{"compound": "CoGaO₅Sr₂", "space_group": "Cmc2₁", "method": "r2SCAN+U", "magnetization M [μ_B/atom]": 0.00}
{"compound": "AgLa₃Mg₂", "space_group": "P4/mmm", "method": "r2SCAN meta-GGA", "ΔH_f [eV per atom]": -0.17}
{"compound": "La2AgSi", "space_group": "Amm2", "method": "r2SCAN meta-GGA", "ΔH_f [eV per atom]": -0.52}
{"compound": "As₂BaNa₃PSr₂", "space_group": "Amm2", "method": "HSE06 hybrid DFT", "calculated band gap [eV]": 1.76}
{"compound": "In₂Sb", "space_group": "P3̄m1", "method": "r2SCAN+rVV10", "Fermi-level DOS including spin-orbit effects [per eV per atom]": 0.39}
{"compound": "IrNiPt₂", "space_group": "Cmmm", "method": "r2SCAN meta-GGA", "product of resistivity and electron mean free path along the least favourable axis [×10⁻¹⁶ Ω m²]": 7.39, "transport spin polarization P_t [%]": 7}
{"compound": "Ca2SnGeSe4", "space_group": "P2/m", "method": "r2SCAN+rVV10", "electron mass parallel to the b-axis [m0]": 0.20, "effective mass of electrons along the crystallographic a axis [m0]": 0.22, "conduction-band effective mass normal to the (001) plane [m0]": 0.86}
{"compound": "AcBaSbTe", "space_group": "R3m", "method": "r2SCAN+rVV10", "ΔH_f [eV per atom]": -1.75}
{"compound": "Sr2EuSbO6", "space_group": "P21/c", "method": "r2SCAN meta-GGA", "hydrostatic pressure coefficient of the energy gap [meV/GPa]": 10.3, "calculated dE_g/d ln V [eV]": -1.42, "calculated derivative of the smallest direct gap with respect to ln V [eV]": -1.31, "d ln μ/d ln V of the magnetic moment μ": 0.13, "K [GPa]": 138}
{"compound": "RuTaZr", "space_group": "Cmcm", "method": "r2SCAN meta-GGA", "bulk modulus [GPa]": 195}
{"compound": "NpBr2Cl2", "space_group": "Cmmm", "method": "r2SCAN+rVV10 shifted to the HSE06 gap", "index of refraction along a at a wavelength of 589 nm": 1.85, "refractive index at 589 nm for light polarized along b": 2.24, "RI at 589 nm (along c)": 1.97}
{"compound": "Ba₂CF₂O₃", "space_group": "Pbcn", "method": "r2SCAN + spin-orbit coupling", "r2SCAN-calculated gap including spin-orbit effects [eV]": 5.62}
{"compound": "AlNiPd", "space_group": "P4/nmm", "method": "r2SCAN meta-GGA", "ε′(633 nm)": -2.0, "imaginary part of the dielectric constant at a wavelength of 633 nm": 19}
{"compound": "Cl₅Sc", "space_group": "P2/m", "method": "r2SCAN + spin-orbit coupling", "VB spin splitting [meV]": 0.00, "linear spin-splitting coefficient for holes [eV Å]": 0.00, "spin splitting of the conduction band [meV]": 0.00, "SOC-induced spin-splitting parameter α (conduction band) [eV Å]": 0.00}
{"compound": "CaGaO₆Te", "space_group": "P3̄1c", "method": "r2SCAN meta-GGA", "average Bader volume per Ca atom [Å3]": 12.1, "average Bader volume per Ga atom [Å3]": 7.0, "average Bader volume per Te atom [Å3]": 8.4, "average Bader volume per O atom [Å3]": 14.5}
{"compound": "Cr₂Rh₉W", "space_group": "R3m", "method": "r2SCAN + spin-orbit coupling", "W orbital magnetic moment (spin quantization axis along c) [μ_B]": -0.007, "local orbital moment on W for spin quantisation along the a axis [μ_B]": -0.006}